With DD-RSH-CAM, we obtain for Sr on Cd's site in zinc-blende CdTe (F-43m) a nearest-neighbour Sr–Te distance, charge state 0 of 3.06 Å and a displacement of Sr from the lattice site in charge state 0 of 0.09 Å.